PBEsol+D3(BJ) predicts that tetragonal Cu2Cs3I [P4/mmm] (remark: doubtful: it includes the strain energy of another functional's geometry) has a heat of formation of -0.19 eV atom⁻¹.
r2SCAN gives orthorhombic Au2Li2SeS [Amm2] (m/n superlattice, m = 1, n = 1) a heat of formation of -0.74 eV atom⁻¹.
LDA predicts that orthorhombic SnMg2GeO6 [Amm2] (m/n superlattice, m = 2, n = 2) (remark: doubtful: it includes the strain energy of another functional's geometry) has a heat of formation of -2.30 eV atom⁻¹.
PBEsol predicts that antiperovskite SnBa3O [Pm-3m] has a heat of formation of -1.51 eV atom⁻¹.
RPA@r2SCAN predicts that NiAs-type aluminum phosphide [P6_3/mmc] has a heat of formation of -0.50 eV atom⁻¹. In the lab, AlP (F-43m) shows a formation enthalpy of -39.3 kcal/mol (298 K).
HSE06 gives orthorhombic Ti3Zr3Sc2P4 [Pmm2] (m/n superlattice, m = 1, n = 1) a heat of formation of -1.14 eV atom⁻¹.
PET-OMat-S (machine-learned potential) predicts that Cr3Sn [P63/mmc] has a heat of formation of 0.26 eV atom⁻¹.
MACE-MPA-0 (machine-learned potential) predicts that tetragonal Ga8La2MgCa [P-4m2] (m/n superlattice, m = 1, n = 1) has a heat of formation of -0.42 eV atom⁻¹.